Simulation summary

| crystal | symmetry | system | experiment | functional | result |
|---|---|---|---|---|---|
| tetragonal In2Te3 | No. 109 | - | In2Te3 (α, F-43m): Debye temperature = 159 K (polycrystal, from elastic constants, sound velocities) | r2SCAN+rVV10 | maximum phonon frequency 209 cm⁻¹; frequency of the highest longitudinal optical (LO) mode at the Γ point 209 cm⁻¹; average phonon wavenumber 103 cm⁻¹; TD derived from the average phonon frequency 198 K; largest phonon band gap 14 cm⁻¹; vibrational energy at 0 K 19.2 meV/atom |
| tetragonal AgBiOS | No. 129 | negative charge carriers (e⁻) | - | HSE06 with spin–orbit coupling | absolute Seebeck coefficient S(T = 300 K) at doping level N = 1e+18 cm⁻³ -333 uV/K; absolute Seebeck coefficient S(T = 300 K) at doping level N = 1e+19 cm⁻³ -152 uV/K; absolute Seebeck coefficient S(T = 300 K) at doping level N = 1e+20 cm⁻³ -52 uV/K |